Computed values

We ran DFT-PBEsol on Y2Sc2GaN5 (R3m) and found that its mean electron mass is 0.26 electron masses. When 3C-SiC (F-43m) (-0.5% uniaxial strain along [001]) is calculated with DFT-PBE (remark: doubtful: the result may have an error that comes from the set-up or the analysis), the mean electron mass is 0.30 electron masses. Experimentally, unstrained SiC (3C, F-43m) has an electron mass of 0.32 m_e (conductivity). When Mg3H4O5 (P-3m1) (ε_[1-100] = -1%, uniaxial) is calculated with PBEsol+D3, the mean electron mass is 0.43 electron masses. When YAlO3 (R32) (uniaxial [0001] strain of -3%, laterally clamped) is calculated with DFT-PBE, the mean electron mass is 0.52 electron masses.